{"formula": "K₂NaSbO₄", "sg": "I4̄", "xc": "MACE-MPA-0+D3(BJ) (machine-learned potential)", "formation energy [eV per atom]": -1.8}